crystal & space group & case & method & remark & result \\
\hline
Ba3SrGe2O6 & P-3m1 & +2% biaxial strain in the (10-10) plane & hybrid DFT (HSE06) & - & c lattice constant 7.148 angstrom; ρ 5.380 g/cm3; average nearest-neighbor distance 2.136 angstrom; min. O–1NN distance 1.838 angstrom; longest O–neighbour distance in the first coordination sphere 1.844 angstrom; out-of-plane strain normal to (10-10) -1.577 % \\
LiZrIrSi & F-43m & - & r²SCAN-L & - & electron effective mass 0.47 mₑ \\
Ba3Pd2Ag2 & Immm & - & DFT (PBEsol) & - & calculated band gap Eg 0.00 eV \\
Cd3Be2Se5 & Imm2 & - & DFT (r2SCAN) & - & average volume per atom 23.5 Å³/atom \\
MgZnSe2 & R3m & +2.4% biaxial strain in the (10-10) plane & DFT-LDA & - & electron effective mass 0.12 mₑ \\
Ag5HCl4 & I4/mmm & - & DFT (r2SCAN) & - & hole eff. mass (directional harmonic avg.) 0.717 mₑ \\
TiCr2NbO8 & C222 & at 4.5 GPa & DFT (r2SCAN) & - & longest O–neighbour distance in the first coordination sphere 1.999 angstrom; volumetric strain -2.261 % \\
SnGeCSi5 & P222 & -3% uniaxial strain along [001] & PET-MAD-S 1.6 (machine-learned potential) & - & E_strain 5.386 meV atom⁻¹; uniaxial stress (tension positive) -2.944 GPa \\
VCr2Mn3 & P4/mmm & +1.12% shear strain between [001] and [110] & optB88-vdW & - & electronic DOS in a window of about ±0.2 eV centered on the Fermi energy 1.356 states/eV per atom \\
Ca2ScRuO6 & C2/m & - & hybrid DFT (HSE06) & - & average distance from the Ca site to its 12 nearest neighbors 2.783 angstrom \\
BaAlGeH & P3m1 & +1% uniaxial strain along [0001] & DFT-LDA & - & hole eff. mass (directional harmonic avg.) 0.601 mₑ; E_strain 0.283 meV atom⁻¹; uniaxial stress (tension positive) 0.531 GPa \\
Li5HCl4 & I4/mmm & -1% uniaxial strain along [110] & HSE03 & - & calculated Eg (direct) 5.598 eV \\
Be2NiPdO6 & R3 & - & PET-OMat-S (machine-learned potential) & - & elastic modulus C44 30.96 GPa; ν (Hill average) 0.229; longitudinal sound velocity vl (polycrystalline) 5.946 km s⁻¹; transverse sound velocity vt of the polycrystalline aggregate 3.523 km s⁻¹; elastic Debye temperature θD 557.3 K \\
PdSi2 & Pnnm & - & OFR2 & - & average volume per atom 15.7 Å³/atom \\
SnGe12C3 & Pm & - & DFT (PBEsol) & - & average volume per atom 19.0 Å³/atom \\
MgCdTe2 & Cm & - & hybrid DFT (HSE06) & - & length of lattice vector a 15.05 angstrom; lattice constant b 9.207 angstrom; c lattice constant 10.96 angstrom; ρ 4.713 g/cm3; average nearest-neighbor distance 2.808 angstrom; β (conventional cell) 133.3 degrees \\
Ca6SO2F6 & P-31m & - & r²SCAN+D3(BJ)-ATM & - & average volume per atom 14.7 Å³/atom \\
Ni2CuIn2 & P-3m1 & +1.5% biaxial strain in the (0001) plane & DFT (r2SCAN) & - & out-of-plane strain normal to (0001) -1.041 % \\
Pd2AlPb & P21/c & - & DFT (PBEsol) & - & bulk modulus B0 114 GPa \\
ZrTa2Mo2C5 & C2/m & - & MVS & - & electronic DOS in a window of about ±0.2 eV centered on the Fermi energy 0.218 states/eV per atom \\
NbV3Mo2Si2 & Pmm2 & - & DFT (r2SCAN) & - & electronic DOS in a window of about ±0.2 eV centered on the Fermi energy 0.617 states/eV per atom \\
Li5PO & P4/mmm & - & MS2 & - & formation energy from the elements -1.06 eV per atom \\
monoclinic benzene (C6H6) & P21/c & -3% biaxial strain in the (001) plane & r²SCAN+D3(BJ) & - & E_strain 0.759 meV atom⁻¹; average in-plane normal stress (+ tensile, − compressive) -0.455 GPa \\
Ti2Ir3CuSi4 & P-4m2 & - & DFT (PBEsol) & - & electronic DOS in a window of about ±0.2 eV centered on the Fermi energy 0.674 states/eV per atom; GH 36.14 GPa; polycrystalline Young's modulus (Hill) 101.9 GPa; elastic modulus C11 195.7 GPa; elastic modulus C12 184.3 GPa; elastic modulus C13 155.3 GPa \\
CSn4 & I41/amd & - & DFT (PBEsol) & - & calculated band gap Eg 0.00 eV \\
CsK2TlCl4 & P2/m & - & DFT (r2SCAN) & - & length of lattice vector a 7.917 angstrom; lattice constant b 4.569 angstrom; c lattice constant 8.043 angstrom; ρ 3.366 g/cm3; average nearest-neighbor distance 3.186 angstrom; β (conventional cell) 109.1 degrees \\
Hg3AlSn4 & Cmmm & - & MS-PBEl & doubtful & electronic DOS in a window of about ±0.2 eV centered on the Fermi energy 0.465 states/eV per atom \\
MnRh5Co2 & I4/mmm & - & DFT (PBEsol) & - & ρ 11.36 g/cm3; average nearest-neighbor distance 2.572 angstrom; length of lattice vector a 3.722 angstrom; c lattice constant 14.51 angstrom; average distance from the Co site to its 12 nearest neighbors 2.581 angstrom \\
LiYbTe2 & R-3m & - & BEEF-vdW & 4f levels left out & hole eff. mass (directional harmonic avg.) 0.379 mₑ; GH 20.95 GPa; polycrystalline Young's modulus (Hill) 52.25 GPa; elastic modulus C11 73.18 GPa; elastic modulus C12 19.92 GPa \\
La4BiAs2Te & Imma & - & DFT (PBEsol) & - & electronic DOS in a window of about ±0.4 eV centered on the Fermi energy 0.325 states/eV per atom; energy relative to the P2/m ordering 30.48 meV atom⁻¹ \\
Pt7Ni5 & Pmm2 & +1% biaxial strain in the (010) plane & hybrid DFT (HSE06) & - & electronic DOS in a window of about ±0.4 eV centered on the Fermi energy 0.358 states/eV per atom; spin polarization near the Fermi level -11.38 %; largest local magnetic moment (spin contribution) 1.335 μB \\
Cs2GeClBr3 & Immm & -3% biaxial strain in the (001) plane, other dimensions held & hybrid DFT (HSE06) & - & average nearest-neighbor distance 2.973 angstrom; min. Cl–1NN distance 2.587 angstrom; longest Cl–neighbour distance in the first coordination sphere 2.587 angstrom \\